Calculated properties

compound & space group & system & measured & functional & remark & ionization potential (IP) [eV] \\
\hline
(11-20) wurtzite AgBr surface & - & slab thickness = 13.1 Å & AgBr (Fm-3m): ionisation energy = 6 eV (photoemission threshold) & PBEsol & - & 6.12 \\
zinc-blende GaAs & F-43m & (110) surface, 22.4 Å film & ionisation energy = 5.56 eV (single crystal, (110) face, cleaved surface, photoelectric yield) & optB88-vdW & - & 5.01 \\
(1 1 1) antifluorite Rb2S surface & No. 225 & slab thickness = 18.1 Å & - & PBE+D4 & - & 2.86 \\
3R-MoSSe & R3m & sheet, 1 layer & - & PBE+D3(BJ) & doubtful & 5.24 \\
B2AsSb & R3m & (11-20) surface, 3.5 Å film & - & PBE+D4 & - & 4.95 \\
(11-20) Cd2PCl surface & No. 156 & slab thickness = 6.4 Å & - & PBEsol & - & 5.43 \\
In2SeS & No. 164 & nanosheet, 3 monolayers & - & vdW-DF-cx & doubtful & 5.97 \\
monoclinic InGaO3 & C2/m & (001) surface, 17.7 Å film & - & rev-vdW-DF2 & - & 6.75 \\
baddeleyite (ZrO2) & - & (1 0 0)-oriented surface, slab thickness = 10.1 Å & - & PBE & - & 7.25 \\
(1 0 0) InAgTe2 surface & No. 113 & slab thickness = 7.3 Å & - & PBE & - & 5.08 \\
Sn3GeN2Br2 & - & nanosheet & - & PBE & doubtful & 5.42 \\
(0 1 0) TaVO5 surface & No. 11 & slab thickness = 7.4 Å & - & vdW-DF-cx & - & 6.42 \\
akimotoite (MgSiO3) & - & (0001)-oriented surface, slab thickness = 9.1 Å & - & PBEsol & - & 5.16 \\
Ga3TeSeS & - & nanosheet & - & rSCAN & - & 6.00 \\
(11-20) ScInN2 surface & No. 156 & slab thickness = 5.3 Å & - & PBE & - & 4.40 \\
WMoSe4 & No. 12 & nanosheet, 2 monolayers & - & PBE+D3(BJ) & - & 5.00 \\